Computed values

Crystal, Symmetry, Case, Method, Remark, Result
monoclinic La₂AgP₂O, "C2/m, #12", "oxygen-site nitrogen, in the growth that favours it most", r²SCAN with HSE06 band edges, -, "defect formation energy ΔH_D,q (q = 0, E_F = E_V) 1.28 eV; defect formation energy ΔH_D,q (q = -1, E_F = E_V) 1.29 eV"
trigonal SrCd₂Sb₂(101̄1), "P3̄m1, #164", "top layer Cd, then Sb", r²SCAN+rVV10, -, outward relaxation of surface Cd atoms relative to the slab center -0.65 angstrom
tetragonal Cr₃PdN, "P4̄m2, #115", "neutral vacant nitrogen site, N-rich", DFT (r2SCAN), -, formation energy without structural relaxation 2.86 eV; change in net magnetisation 0.0 Bohr magnetons
hexagonal Y₂AgCuO₄(101̄0), "P6̄m2, #187", "top layer AgO₂, then 2 Y, from the bulk band edges", hybrid DFT (HSE06), -, valence band maximum below the vacuum level 5.54 eV
alpha-gallium nitride, -, gallium-site tin next to gallium-site silicon, hybrid DFT (HSE06), at or just beyond a band edge in HSE06, (2+/0) level relative to the valence band maximum 3.21 eV; (2+/0) level's depth below the conduction band minimum -0.01 eV
zinc-blende ZnTe, -, vacant tellurium site next to tellurium-site chlorine, DFT (r2SCAN), the host may rearrange around Cl_Te–v_Te(+1); v_Te can rearrange into a lower defect, E_bind (positive if bound) for Cl_Te⁺ + Va_Te⁰ -> (Cl_Te-Va_Te)⁺ 0.49 eV
cubic Ba₂ZnTeO₆(100), "Fm3̄m, #225", "top layer O, then 2 Ba, from the bulk band edges", DFT (r2SCAN), -, valence band maximum below the vacuum level 3.97 eV
romarchite (tin monoxide), -, tin-site yttrium next to tin-site gallium, DFT (r2SCAN), -, (2+/0) level relative to the valence band maximum 0.08 eV
Ni5O8, C2/m, "(110) surface, ending in O over O, from the bulk band edges", hybrid DFT (HSE06), -, valence band maximum below the vacuum level 6.96 eV
Al10Ge2O19, Cmc21, "(010) surface, ending in AlO2 over Al", DFT (r2SCAN), -, filled surface-state position with respect to the VB maximum 0.78 eV; mean in-plane tensile surface stress 0.3 N/m
cubic NaAg₂(111), "Fd3̄m, #227", "top layer Ag, then Na", DFT (r2SCAN), -, work function Φ 3.45 eV
tetragonal Sc₅SiS₄, "I4/m, #87", -, DFT (r2SCAN), -, atomic volume 18.3 Å³ per atom
tetragonal zinc tin phosphide (ZnSnP₂), "P4̄m2, #115", "(110) face, top layer a half layer of P, then ZnSn", DFT (r2SCAN), -, outward relaxation of surface P atoms relative to the slab center 0.00 angstrom
rhombohedral BaAl₂O(BO₃)₂, "R32, #155", "hydrogen interstitial, in the growth that favours it most", r²SCAN with HSE06 band edges, -, "defect formation energy ΔH_D,q (q = +1, E_F = E_V) -2.21 eV; defect formation energy ΔH_D,q (q = -1, E_F = E_V) 5.54 eV"
cubic ordered Hg₀.₁₂₅Cd₀.₈₇₅Te, "F4̄3m, #216", "cadmium-site indium, site 24g at 0.0 0.25 0.25", hybrid DFT (HSE06), -, (+/0) level relative to the valence band maximum 1.28 eV; (+/0) level's depth below the conduction band minimum 0.00 eV
BaCa2(CO3)2F2, Cmcm, O on F's site, r²SCAN with HSE06 band edges, further charges may be stable, emission linewidth at 300 K for electron capture by the 0 charge state 0.76 eV
C14 TiZn₂(101̄0), "P6₃/mmc, #194", "top layer a half layer of Zn, then 2 Zn and Ti₂Zn", DFT (r2SCAN), -, mean in-plane tensile surface stress 1.7 N/m
tetragonal perovskite strontium stannate, -, -, DFT (r2SCAN), -, heat of formation -2.48 eV/atom
YScAl4, F-43m, "(110) surface, ending in half a plane of Al over YScAl2", DFT (r2SCAN), -, specific surface energy 1.44 J m-2
KTlO2, R-3m, "(10-11) surface, ending in half a plane of K over O, from the bulk band edges", hybrid DFT (HSE06), -, valence band maximum below the vacuum level 4.70 eV
hexagonal Sc₃ZnAl₃Ge₂(101̄0), "P6̄2m, #189", "top layer Sc, then Ge", DFT (r2SCAN), -, mean in-plane tensile surface stress 1.1 N/m
PbTiO3, C2/c, "Ti vacancy, site 4e at 0 0.7 0.25", r²SCAN with HSE06 band edges, -, number of singly occupied orbitals in the +2 charge state 0.00; number of singly occupied orbitals in the +1 charge state 1; number of singly occupied orbitals in the 0 charge state 2; number of singly occupied orbitals in the -1 charge state 1; number of singly occupied orbitals in the -2 charge state 0.00; number of singly occupied orbitals in the -4 charge state 0.00
t-zirconia, -, zirconium-site ruthenium, r²SCAN with HSE06 band edges, further charges may be stable, (4+/2+) level relative to the valence band maximum 0.97 eV; (4+/2+) level's depth below the conduction band minimum 4.74 eV; (2+/+) level relative to the valence band maximum 1.52 eV; (2+/+) level's depth below the conduction band minimum 4.19 eV; (0/-) level relative to the valence band maximum 3.17 eV; (0/-) level's depth below the conduction band minimum 2.54 eV
4H-SiC, P63mc, B on Si's site next to a vacancy of Si, DFT (r2SCAN), B_Si–v_Si(-4) may not be converged; B_Si–v_Si can rearrange into a lower defect; v_Si can rearrange into a lower defect, E_bind (positive if bound) for B_Si⁻ + Va_Si³⁻ -> (B_Si-Va_Si)⁴⁻ -0.87 eV
cubic PtSnTe(110), "P2₁3, #198", "top layer a half layer of Sn, then Pt₂SnTe, from the bulk band edges", DFT (r2SCAN), -, valence band maximum below the vacuum level 4.64 eV
orthorhombic Y₄CS₂(110), "Cmmm, #65", "top layer a half layer of S, then 2 Y", DFT (r2SCAN), -, work function Φ 4.19 eV
orthorhombic Ba₂Y(CO₃)₂F₃, "Pbcn, #60", "oxygen-site nitrogen, site 8d at 0.2 0.12 0.86, in the growth that favours it most", r²SCAN with HSE06 band edges, -, "defect formation energy ΔH_D,q (q = +1, E_F = E_V) 1.76 eV; defect formation energy ΔH_D,q (q = 0, E_F = E_V) 2.90 eV; defect formation energy ΔH_D,q (q = -1, E_F = E_V) 6.01 eV"
rhombohedral ordered CdSe₀.₂₅S₀.₇₅, "R3m, #160", "sulfur-site nitrogen, site 3a at 0 0 0.06", r²SCAN+rVV10 with HSE06 band edges, further charges may be stable, number of singly occupied orbitals in the 0 charge state 1; number of singly occupied orbitals in the -1 charge state 0.00
Na3As-type rubidium antimonide, -, vacant antimony site, r²SCAN+rVV10 with HSE06 band edges, further charges may be stable, number of singly occupied orbitals in the +2 charge state 1; number of singly occupied orbitals in the +1 charge state 0.00
In7AlAs8, F-43m, "(100) surface, ending in half a plane of In over 4 As, from the bulk band edges", hybrid DFT (HSE06), -, electron affinity 4.19 eV
monoclinic Cu₂Al₂Se₃S, "C2, #5", copper-site vanadium, r²SCAN with HSE06 band edges, -, (2+/+) level relative to the valence band maximum 0.29 eV; (2+/+) level's depth below the conduction band minimum 2.17 eV; (+/0) level relative to the valence band maximum 1.76 eV; (+/0) level's depth below the conduction band minimum 0.70 eV
trigonal BaMg₂Sb₂, "P3̄m1, #164", magnesium-site aluminum, DD-RSH-CAM, -, (+/0) level relative to the valence band maximum 1.44 eV; (+/0) level's depth below the conduction band minimum 0.02 eV